First-principles data

ScNi2B2 [C2/c, #15] by r²SCAN => Sc-3d N(E_F) per eV per Sc atom 0.69, Ni-3d N(E_F) per eV per Ni atom 0.55, B-2p N(E_F) per eV per B atom 0.33
HfZrRh [Cmcm, #63] by r²SCAN => average Bader volume of Hf 17.3 Å³, average Bader volume of Zr 16.0 Å³, average Bader volume of Rh 22.5 Å³
Sc3AgGa [Cmcm] by r²SCAN => saturation magnetisation μ_0M_s 0.17 T, DOS spin polarization at E_F 38 %
Li4Ga3Si3O12Br sodalite by r²SCAN => K_0 59 GPa
SrLaGa3 [Cmcm, #63] by r²SCAN => bulk resistivity times mean free path along the axis where the product is largest 130 ×10⁻¹⁶ Ω m²
Hf3Fe2Ag [P4/mmm, #123] by r²SCAN => magnetic moment per atom 0.0 μB per atom
VNi4Ir [C2/m, #12] by r²SCAN => N(E_F) including spin-orbit coupling 0.98 per eV per atom, E_coh with spin-orbit coupling 5.05 eV per atom
Ca2Pd3PtGe4 [P-4m2, #115] by r²SCAN => g(E_F) 0.44 per eV per atom
auerbakhite (Tl2MnAs2S5) by r²SCAN => m_e* 1.00 m₀
Mg17PdGa11 [Cm, #8] by r²SCAN => EFG V_zz (Pd) -2.32 ×10²¹ V/m², η_Q(Pd) 0.82, magnitude of e²qQ/h at the Pd site 37.0 MHz, max. NQR freq. (Pd) 10.1 MHz
Zr6IrGa2 [P-62m] by r²SCAN => color coordinate L* 77, CIE 1976 a* coordinate 1, yellowness (b*) -1, chroma C* 1
Ta2MnRh [P4/mmm, #123] by r²SCAN => shortest Ta–Rh distance 2.78 Å, shortest Ta–Mn distance 2.80 Å